Calculated properties

According to DFT (PBEsol), Ge5S2SeTe2 (space group Cm) has a shortest interatomic contact of 2.462 Å.
At the r2SCAN meta-GGA level, Sc₆Se₂S₃ (space group C2/m, no. 12) shows a shortest interatomic contact of 2.540 Å.
According to HSE06 hybrid DFT, Ba5SnS6 (space group C2/m) has a shortest interatomic contact of 3.066 Å.
According to r2SCAN meta-GGA, VB₃ (space group C2/m, no. 12) has a shortest interatomic contact of 1.734 Å.